First-principles data

Formula & Space group & System & measured & Theory & Result \\
\hline
Sr2PdPt3 & R-3m & - & - & r2SCAN & formation energy per atom -0.9 eV/atom \\
Zr$_6$CN$_5$ & P2/m & - & - & PBEsol & density of states within about 0.4 eV of the Fermi energy 0.301 states/eV per atom \\
RhPd$_2$ & - & slab model of the (0001) surface, roughly 14 Å in thickness, a {111} face of the cubic parent, outermost palladium substituted with nickel & - & PBE & density of states within about 0.2 eV of the Fermi energy 1.898 states/eV per atom; spin polarization P close to the Fermi level -32.92 %; maximum local spin moment 0.948 μ_B \\
YErNi$_2$Sb$_2$ & P$\bar{4}$m2 & - & - & PBEsol & magnetic moment per atom 0.5 Bohr magnetons per atom \\
Sc$_3$Al$_2$N$_5$ & C2/m & - & - & SevenNet-0 (machine-learned potential) & shear modulus (VRH average) 129.4 GPa; aggregate Young's modulus Y (VRH) 330.6 GPa; highest Gamma-point phonon wavenumber of the calculated cell 632.0 cm⁻¹; Poisson's ratio (Voigt–Reuss–Hill average) 0.277; v$_L$ (polycrystal) 10.09 km/s; aggregate shear-wave velocity V$_S$ 5.598 km/s \\
PtNi$_2$Al$_3$(100) surface & Cmmm & 8.3 Å thick & - & PBEsol & surface energy per unit area 1.6 J/m^2 \\
Ge$_7$C & Cm & - & - & PBEsol & unit-cell parameter a 12.64 Å; b lattice parameter 3.815 Å; cell parameter along the c axis 6.645 Å; density ρ 5.474 g/cm3; mean nearest-neighbour distance 2.226 Å; β (conventional cell) 99.96 deg \\
rhombohedral Sb$_2$Te$_3$ & - & Mg atom occupying a Sb lattice site (Mg$_{\mathrm{Sb}}$), on 1 of 14 sublattice sites & - & PET-OMAD-S+D3(BJ) (machine-learned potential) & substitution energy -1.3 eV \\
VPt3Se8 & P-3m1 & sheet, 2 layers & - & PW91 & vacuum work function 5.2 eV \\
WMoTe$_4$ & C2/m & - & - & PET-OMat-S+D3(BJ) (machine-learned potential) & atomic volume 24 Å³/atom \\
CsY$_2$CAs & P4mm & P atom occupying a C lattice site (P$_{\mathrm{C}}$), on 1 of 6 sublattice sites & - & HSEsol & theoretical max. energy gap near E$_F$ 0.792 eV; theoretical energy gap between occupied and unoccupied states 0.294 eV; maximum local spin moment 0.099 μ_B \\
1T-SnSe2 & P-3m1 & sheet, 3 layers & SnSe2 (P-3m1): electron affinity = 5.18 eV (n-type) & HSEsol & EA 5.2 eV \\
Cd3SSe2 & Imm2 & (100) surface, 8.6 Å film & - & HSE06@PBE & EA 4.1 eV \\
MnO$_2$ & P4$_2$nm & Nb atom occupying a Mn lattice site (Nb$_{\mathrm{Mn}}$), on 1 of 12 sublattice sites & - & PBE & unit-cell parameter a 4.485 Å; cell parameter along the c axis 2.887 Å; average distance from the impurity site to the 6 nearest atoms 1.971 Å; ΔV$_{atom}$/V$_{atom}$ 2.728 % \\
C15 MgZn2 & Fd-3m & Hf substituting for Mg, 1 in 8 & - & r2SCAN & unit-cell parameter a 7.277 Å; average distance from the impurity site to the 16 nearest atoms 3.014 Å; ΔV$_{atom}$/V$_{atom}$ 0.127 % \\
HfWO4 & Pc & - & - & PBE & density ρ 10.59 g/cm3; mean nearest-neighbour distance 2.059 Å; unit-cell parameter a 5.063 Å; b lattice parameter 5.069 Å; cell parameter along the c axis 5.330 Å; β (conventional cell) 102.2 deg \\